DFT results

formula & space group & method & remark & energy of formation [eV per atom] \\
\hline
Y3Sn2Ge2 & #63 & SG4 & - & -0.87 \\
In2GaPSb2 & P3m1 & WC & doubtful: it includes the strain energy of another functional's geometry & -0.09 \\
TaNb2Mo2W & C2/m & DFT (PBEsol) & - & -0.08 \\
ZrAu2Al2 & P4/nmm & DFT (r2SCAN) & - & -0.55 \\
Ba2S5O & C2 & hybrid DFT (HSE06) & - & -1.15 \\
ordered Co2Si0.25Ge0.75 & #6 & DFT (r2SCAN) & doubtful & -0.08 \\
ordered BeZnTe0.5Se1.5 & #6 & DFT (PBEsol) & - & -0.59 \\
Ca4In3 & #148 & hybrid DFT (HSE06) & doubtful: it includes the strain energy of another functional's geometry & -0.43 \\